(10-10) face of α-quartz SiO2 carrying 7.6 vicinal silanol groups per nm², etch step (*O)SiF3 + H2O(g) → *OH + SiF3(OH)(g) (H2O breaking the last Si-O back bond; once the site has reacted with 2 HF), 1.31 nm² cell | transition-state theory on RPBE//r²SCAN+rVV10 (remark: r2SCAN+rVV10 missed its lab check on barriers) | log10 of the rate of crossing the barrier in s⁻¹ (from the gas at 1 Torr, per free site, 25 °C) -17.4 | log10 of the rate of crossing the barrier in s⁻¹ (from the gas at 1 Torr, per free site, 250 °C) -9.4 | log10 of the rate of crossing the barrier in s⁻¹ (from the gas at 1 Torr, per free site, 600 °C) -5.1 | log10 of the rate constant of crossing the barrier in s⁻¹ (from the adsorbed state, 25 °C) -10.7 | log10 of the rate constant of crossing the barrier in s⁻¹ (from the adsorbed state, 250 °C) -1.1
silicon (100) surface in the 2×1 reconstruction with one hydrogen atom at each end of every dimer, etch step (*Si)2(*SiH)Si• + CH3F(g) → (*Si)2(*SiH)SiF + CH3(g) (the dangling bond taking F from CH3F), 1.18 nm² cell | transition-state theory on rev-vdW-DF2//r²SCAN+rVV10 (remark: r2SCAN+rVV10 missed its lab check on barriers; semilocal DFT tends to lower or remove radicals' barriers) | log10 of the rate of crossing the barrier in s⁻¹ (from the gas at 1 Torr, per free site, 25 °C) -3.7 | log10 of the rate of crossing the barrier in s⁻¹ (from the gas at 1 Torr, per free site, 250 °C) -0.4 | log10 of the rate of crossing the barrier in s⁻¹ (from the gas at 1 Torr, per free site, 600 °C) 1.6 | log10 of the rate constant of crossing the barrier in s⁻¹ (from the adsorbed state, 25 °C) 2.6 | log10 of the rate constant of crossing the barrier in s⁻¹ (from the adsorbed state, 250 °C) 7.0